Simulation summary

Within LDA+SOC, Al1 Sb1 [R-3m] is found to have a DOS within ~0.2 eV of EF of 0.529 states/eV per atom and a Fermi-surface average of vF of 13.12 10⁵ m/s.
Ag2 Cd2 La1 Sb4 Sc1 [P3m1] was studied in DFT (r2SCAN), where its cell volume per atom equals 27 Å³/atom.